First-principles data

formula; system; theory; remark; initial-state Zn 1s binding-energy shift (relative to its element's mean in the defect-free film) [eV]; initial-state Zn 1s binding-energy shift (relative to the same atom without the defect) [eV]
amorphous InGaZnO4 of low density (5.24 g/cm³); "Zn atom (bonded to 4 O; 2.94 Å from the defect) at an O vacancy holding one H (charge +1; as H on metal; the missing O was bonded to 1 In, 1 Ga and 1 Zn; nearest metals Ga at 1.6 Å, Zn at 2.1 Å, In at 2.5 Å, Zn at 3.0 Å and In at 3.6 Å)"; DFT-r2SCAN; "not checked against measurements; a learned potential made the glass; without the cell's charged background, about 0.2 eV higher per unit of positive charge; with the core hole its sign may differ"; 0.38; -0.02